When Mg<sub>2</sub>Zr<sub>2</sub>PdPtIn<sub>2</sub> in P-4m2 is calculated with r2SCAN+rVV10 (remark: doubtful: it includes the strain energy of another functional's geometry), the formation energy per atom is -0.56 eV/atom. When RuCoCu2Al6 in P3m1 is calculated with AM05, the formation energy per atom is -0.37 eV/atom.